First-principles data

When the (0 0 1) face of Pt7TiCa2P3 (I-4m2) is calculated with the study of adsorption in HSE06 (starting from r2SCAN's structures), the energy of adsorption of CO from the Heyd–Scuseria–Ernzerhof (HSE06) functional is -1.27 eV.
When the (1 0 0) face of cubic perovskite PaKO3 is calculated with the study of adsorption in HSE06 (starting from r2SCAN's structures), the energy of adsorption of CO from the Heyd–Scuseria–Ernzerhof (HSE06) functional is -0.27 eV.
We ran the study of adsorption in HSE06 (starting from r2SCAN's structures) on the (1 3 1) face of TiHf5N6 (C2/m) and found that its energy of adsorption of CO from the Heyd–Scuseria–Ernzerhof (HSE06) functional is -1.002 eV.
When the (110) surface of Ag2MgGeS4 (I-4) is calculated with the study of adsorption in HSE06 (starting from r2SCAN+rVV10's structures), the energy of adsorption of CO from the Heyd–Scuseria–Ernzerhof (HSE06) functional is -0.56 eV.